Crystal & Case & Theory & Remark & Shortest N–Ti bond length [angstrom] & max. N-Ti bond distance [angstrom] & Distance from surface N to the bonded Si atom of the adsorbate [angstrom] \\
\hline
bare TiN(100) & surface N atom (bonded to 5 Ti, and to Si of the adsorbate; 0.1 Å above the adsorbate-free surface's top heavy atom) beside the adsorbed product of the step SiH3(NSi2H6) → SiH3* + NSi2H6*, coverage 0.86 per nm² & r2SCAN+rVV10 & the program warned about the relaxation's electronic state; the product may have lower forms & 2.23 & 2.27 & 1.73 \\